DFT-r2SCAN run on Ca₂N₂Cl in C2/c, #15 finished: avg. NN distance at the Cl site (6 neighbors) = 3.006 Å